Computed values

* (100) CaPdAuGa$_{2}$ surface in P4/nmm, no. 129, 8.4 Å slab: r2SCAN avg. NN distance r$_{NN}$ 2.638 angstrom, slab thickness between the outermost nuclei 6.630 angstrom, shortest interatomic contact 2.450 angstrom
* (11$\bar{2}$0) BaNiSn$_{2}$ surface in R$\bar{3}$m, no. 166, 6.5 Å slab: r2SCAN avg. NN distance r$_{NN}$ 2.816 angstrom, slab thickness between the outermost nuclei 5.019 angstrom, shortest interatomic contact 2.546 angstrom
* (10$\bar{1}$0) Hf$_{3}$RhAu$_{2}$Al$_{3}$ surface in P$\bar{6}$2m, no. 189, 17.3 Å slab: r2SCAN avg. NN distance r$_{NN}$ 2.609 angstrom, slab thickness between the outermost nuclei 15.82 angstrom, shortest interatomic contact 2.496 angstrom
* (001) Mg$_{4}$Pt$_{2}$Ga$_{3}$ surface in C2/m, no. 12, 10.9 Å slab: r2SCAN avg. NN distance r$_{NN}$ 2.614 angstrom, slab thickness between the outermost nuclei 9.424 angstrom, shortest interatomic contact 2.550 angstrom
* TaWO$_{4}$ in Cm, no. 8, two-dimensional structure, N = 2 layers: r2SCAN+D3(BJ) avg. NN distance r$_{NN}$ 2.036 angstrom, out-of-plane distance between the outermost atoms 7.338 angstrom, mean spacing of neighbouring layers 4.953 angstrom
* NbCo2Te3 in P21/m, sheet, 2 layers: rVV10 avg. NN distance r$_{NN}$ 2.587 angstrom, out-of-plane distance between the outermost atoms 10.91 angstrom, mean spacing of neighbouring layers 6.979 angstrom
* (001) RaAg$_{2}$SiSe$_{4}$ surface in I222, no. 23, 8.4 Å slab: r2SCAN avg. NN distance r$_{NN}$ 2.503 angstrom, slab thickness between the outermost nuclei 6.936 angstrom, shortest interatomic contact 2.276 angstrom
* (10$\bar{1}$0) Ca$_{2}$Mg$_{3}$Ir surface in P6$_{3}$/mmc, no. 194, 5.1 Å slab: r2SCAN avg. NN distance r$_{NN}$ 2.944 angstrom, slab thickness between the outermost nuclei 3.253 angstrom, shortest interatomic contact 2.769 angstrom
* (100) AgTeI surface in C2/m, no. 12, 10.9 Å slab: r2SCAN avg. NN distance r$_{NN}$ 2.761 angstrom, slab thickness between the outermost nuclei 9.410 angstrom, shortest interatomic contact 2.681 angstrom
* matlockite-type BaFI in P4/nmm, (100) surface, 13.8 Å film: PBEsol avg. NN distance r$_{NN}$ 2.905 angstrom, slab thickness between the outermost nuclei 11.96 angstrom, shortest interatomic contact 2.538 angstrom
* (100) LiEuO$_{2}$ surface in Pnma, no. 62, 16.9 Å slab: PBEsol avg. NN distance r$_{NN}$ 1.940 angstrom, slab thickness between the outermost nuclei 15.76 angstrom, shortest interatomic contact 1.731 angstrom
* (0001) Pt$_{2}$Cu surface in R$\bar{3}$m, no. 166, 13.2 Å slab: r2SCAN avg. NN distance r$_{NN}$ 2.625 angstrom, slab thickness between the outermost nuclei 10.91 angstrom, shortest interatomic contact 2.617 angstrom
* (110) SrAg$_{2}$GeS$_{4}$ surface in Pmn2$_{1}$, no. 31, 10.6 Å slab: HSE06 avg. NN distance r$_{NN}$ 2.361 angstrom, slab thickness between the outermost nuclei 9.742 angstrom, shortest interatomic contact 2.175 angstrom
* (110) V$_{2}$Pd$_{5}$ surface in C2/c, no. 15, 8.7 Å slab: r2SCAN avg. NN distance r$_{NN}$ 2.588 angstrom, slab thickness between the outermost nuclei 7.978 angstrom, shortest interatomic contact 2.491 angstrom
* Sr2ScO3Cl in P4/nmm, (100) surface, 6.1 Å film: HSE06 avg. NN distance r$_{NN}$ 2.269 angstrom, slab thickness between the outermost nuclei 4.285 angstrom, shortest interatomic contact 1.963 angstrom
* Sc2Pt2In in P4/mbm, (101) surface, 12.1 Å film: r2SCAN avg. NN distance r$_{NN}$ 2.696 angstrom, slab thickness between the outermost nuclei 11.38 angstrom, shortest interatomic contact 2.548 angstrom
* K3OBr in P4/mbm, (100) surface, 10.9 Å film: HSE06 avg. NN distance r$_{NN}$ 2.690 angstrom, slab thickness between the outermost nuclei 9.942 angstrom, shortest interatomic contact 2.382 angstrom
* Pt2S3Se in P2/m, sheet, 1 layer: HSE06+D3 avg. NN distance r$_{NN}$ 2.388 angstrom, out-of-plane distance between the outermost atoms 2.850 angstrom, lattice constant a 3.549 angstrom, cell parameter along the b axis 12.30 angstrom
* Mg4ZnIn5 in P4/mmm, (101) surface, 9.4 Å film: PBEsol avg. NN distance r$_{NN}$ 2.986 angstrom, slab thickness between the outermost nuclei 8.581 angstrom, shortest interatomic contact 2.619 angstrom
* (101) Y$_{2}$ScTe$_{2}$ surface in P4/mbm, no. 127, 12.4 Å slab: r2SCAN avg. NN distance r$_{NN}$ 3.015 angstrom, slab thickness between the outermost nuclei 12.29 angstrom, shortest interatomic contact 2.908 angstrom
* BeGeN2 in Pna21, (010) surface, 8.9 Å film: HSE06 avg. NN distance r$_{NN}$ 1.722 angstrom, slab thickness between the outermost nuclei 7.360 angstrom, shortest interatomic contact 1.587 angstrom
* (001) Ag$_{2}$In surface in Cmcm, no. 63, 7.2 Å slab: r2SCAN avg. NN distance r$_{NN}$ 2.944 angstrom, slab thickness between the outermost nuclei 5.329 angstrom, shortest interatomic contact 2.932 angstrom
* Ti3Ir in Immm, (010) surface, 4.4 Å film: r2SCAN avg. NN distance r$_{NN}$ 2.522 angstrom, slab thickness between the outermost nuclei 2.638 angstrom, shortest interatomic contact 2.446 angstrom
* (001) vanadium monoxide surface in P4/nmm, no. 129, 17.9 Å slab: PBEsol avg. NN distance r$_{NN}$ 1.998 angstrom, slab thickness between the outermost nuclei 16.58 angstrom, shortest interatomic contact 1.961 angstrom
* (11$\bar{2}$0) CsCaSbBr$_{6}$ surface in P312, no. 149, 7.3 Å slab: HSE06 avg. NN distance r$_{NN}$ 2.774 angstrom, slab thickness between the outermost nuclei 6.579 angstrom, shortest interatomic contact 2.578 angstrom
* Ge3SSeTe in Cm, monoclinic, (010) face, 5.9 Å thick film: PBEsol avg. NN distance r$_{NN}$ 2.485 angstrom, slab thickness between the outermost nuclei 4.129 angstrom, shortest interatomic contact 2.223 angstrom
* (010) LaCuO$_{3}$ surface in Ama2, no. 40, 19.0 Å slab: HSE06 avg. NN distance r$_{NN}$ 1.940 angstrom, slab thickness between the outermost nuclei 16.89 angstrom, shortest interatomic contact 1.790 angstrom
* (001) BaRhIn$_{2}$ surface in Cmcm, no. 63, 8.0 Å slab: r2SCAN avg. NN distance r$_{NN}$ 2.775 angstrom, slab thickness between the outermost nuclei 6.811 angstrom, shortest interatomic contact 2.682 angstrom
* (11$\bar{2}$0) CoPd$_{3}$Ni$_{3}$ surface in R3m, no. 160, 5.2 Å slab: PBEsol avg. NN distance r$_{NN}$ 2.411 angstrom, slab thickness between the outermost nuclei 4.139 angstrom, shortest interatomic contact 2.268 angstrom
* (311) L12 Pt$_{3}$Sn surface, 3.6 Å slab: r2SCAN avg. NN distance r$_{NN}$ 2.650 angstrom, slab thickness between the outermost nuclei 3.119 angstrom, shortest interatomic contact 2.600 angstrom
* (11$\bar{2}$0) Ni$_{3}$CuAl$_{3}$ surface in R3m, no. 160, 5.3 Å slab: PBEsol avg. NN distance r$_{NN}$ 2.383 angstrom, slab thickness between the outermost nuclei 4.451 angstrom, shortest interatomic contact 2.306 angstrom
* Au3In4Sb2 in Immm, (010) surface, 7.0 Å film: r2SCAN avg. NN distance r$_{NN}$ 2.832 angstrom, shortest interatomic contact 2.759 angstrom